Computed values

DFT (r2SCAN) predicts that Al_W in a-WN (average over sites) (remark: not checked against measurements; a learned potential made the glass; only 2 sites gave a value; sites were chosen for an easy hop of the host's atom) has an activation barrier for a jump into an adjacent vacant W site of 0.38 eV.
LAK on r2SCAN geometries predicts that an O atom (neighbours Ga at 1.80 Å (which has 3 O), Ga at 1.83 Å (4 O), Zn at 2.00 Å (4 O); 2.49 Å from the defect) at an O vacancy (charge +1; the missing O was bonded to 3 Ga; nearest metals Ga at 1.8 Å, Ga at 2.0 Å, Ga at 2.4 Å, Ga at 2.8 Å and Zn at 3.4 Å) in melt-quenched amorphous InGaZnO4 (quench rate 3 K/ps) (remark: a learned potential made the glass; this form is never the stable one in HSE06) has a s-channel spin population in the atom's projector augmented-wave sphere of 0.005 electrons and a p-orbital spin population in the atom's PAW sphere of 0.068 electrons.
rev-vdW-DF2 predicts that solid Ga(C13H20N2O2)Cl (C13H20N2O2 has SMILES CC([O-])=CC(C)=NCCCN=C(C)C=C(C)[O-]) (molecular crystal, space group P-1, Z = 2 in the primitive cell) has an intermolecular d_min(Ga···C) of 4.24 Å.
hybrid DFT (HSE06) gives Pca2₁ ZrO2 with 6.25% Fe on cation sites, compensated by vacancies on 1.56% of O sites (fully relaxed (zero stress), one Zr30Fe2O63 SQS realization, single ferroelectric domain, Voigt axes 1 ∥ long lattice vector and 3 ∥ P counted from fluorite) (remark: not checked against measurements) a C44 of 76 GPa, a C55 of 64 GPa and a C66 of 103 GPa.
ωB97X-D3(BJ) gives gaseous MoO2Cl(OH) (name: chloro(hydroxo)dioxomolybdenum) a minimum Mo–O distance between central atom and ligand of 1.663 Å, a longest Mo(center)–O(ligand) distance of 1.863 Å, a Mo-Cl internuclear distance of 2.256 Å, a narrowest Cl–Mo–O angle of 109 degrees, a ∠(Cl–Mo–O)_max of 110 degrees and a smallest O–Mo–O valence angle of 108 degrees.
RPBE//rev-vdW-DF2 gives NCHO* on Cu(111) (remark: the same calculation in rev-vdW-DF2 missed its lab check) a ΔE_form (ref. NH3(g), CH4(g), H2O(g), H2(g)) of 3.41 eV.
PBEsol on rescaled r2SCAN geometries gives O bound to the Ru vacancy in ruthenium monosilicide (Pm-3m) (O adjacent to 2 Si and 1 Ru, including the cost of creating the vacancy, H2O as O source with H2 as by-product, elemental reservoir for the removed Ru) (remark: not checked against measurements) a solution energy E_sol excluding zero-point energy of 3.73 eV and a ZPE-corrected solution energy (ZPE from r2SCAN) of 3.52 eV.
rev-vdW-DF2//r2SCAN+rVV10 gives the reaction GaMe3 → GaMe2* + Me* (GaMe3 = trimethylgallium) on amorphous HfO2 with 6.7 OH per nm² (1.19 nm² cell) (remark: r2SCAN+rVV10 missed its lab check on barriers; one patch of a glass that a learned potential made) an activation energy from the adsorbed state of 0.77 eV and a transition-state energy relative to the separated reactants of -0.12 eV.
ωB97M(2)//PBE0-D3(BJ) predicts that the gas-phase reaction [Y(OtBu)3]2 → 2 Y(OtBu)3 (remark: not checked against measurements) has a heat of dissociation at 298 K of 300.4 kJ/mol.
hybrid DFT (HSE06) gives W on Ga's site with added H near the interface of amorphous SiO2 on amorphous InGaZnO4 (2.7 Å into the amorphous InGaZnO4 from interface 1) (remark: one site in one model; one charge is only metastable; the glass itself may hold the carrier; includes a wider rearrangement of the stack; this method missed its lab check) a thermodynamic transition level ε(+2/+1) relative to the valence band maximum of amorphous InGaZnO4 of 2.77 eV.
r2SCAN ΔSCF on HSE06 geometries gives a Si atom (bonded to 3 O at 1.64 Å and 1 Si at 2.43 Å; 1.4 Å into the amorphous SiO2 from the interface) in a stack of SiO2 on (001) silicon (model 3) (remark: atoms' shifts narrowly missed their lab check; one small model of the interface; the frozen core made Si's shifts 12% too large in test molecules; includes this model's interface dipole) an EB − ⟨EB⟩ for Si 2p (average taken inside the Si layer) of 3.17 eV.
PBEsol ΔSCF on r2SCAN geometries gives the Ga-N pair (Ga_In–N_O) in cubic indium(III) oxide (charge -1, on the In site with 6 O at 2.18 Å, atom: N with 1 Ga at 1.98 Å and 3 In at 2.11 to 2.17 Å, part of the defect) (remark: such values missed their lab check) a N 1s XPS chemical shift vs. N on the O site (q = -1) of 0.01 eV.
r2SCAN with HSE06 band edges gives Cl in an interstitial position (Cl_i) in ordered Ga0.125Al0.875N (Cm) (chemically ordered alloy) (remark: a lower state may be missing) a zero-phonon line for hole capture in charge state -1 of 3.23 eV, an E_rel (h⁺ capture at q = -1) of 2.09 eV and a photoluminescence linewidth at room temperature for recombination of a valence-band hole with the defect in charge state -1 of 0.82 eV.
ωB97X-D3(BJ) predicts that gaseous ZnBrI (name: bromoiodozinc) has a Hirshfeld atomic charge of Zn of 0.46 e, a Hirshfeld atomic charge of Br of -0.26 e and a Hirshfeld atomic charge of I of -0.20 e.
HSE06 on r2SCAN geometries gives an In atom (bonded to 6 O; to 5 O without the defect; 3.94 Å from the defect) at an O vacancy (charge +2; the missing O was bonded to 1 In, 1 Ga and 2 Zn; nearest metals Zn at 1.9 Å, In at 2.4 Å, Zn at 2.8 Å, Ga at 2.8 Å and Ga at 3.6 Å) in amorphous indium gallium zinc oxide with an atomic ratio of In:Ga:Zn = 2:1:1 (remark: such values missed their lab check, which had only other elements; a learned potential made the glass; includes a lasting rearrangement of the glass; the sign means little, as η is near 1) a C_Q (e²qQ/h) of ¹¹⁵In of 235 MHz.
LAK + Boltzmann transport with a constant relaxation time predicts that Ca4H12Rh3 (Im-3m) (r2SCAN-relaxed structure) (remark: the same calculation in r2SCAN missed its lab check on Hall coefficients for a constant mean free path; the mean Hall coefficient's sign depends on the scattering that is assumed) has a 295 K ordinary Hall coeff. (low field, − for electrons, + for holes) of 0.442 ×10⁻¹⁰ m³/C.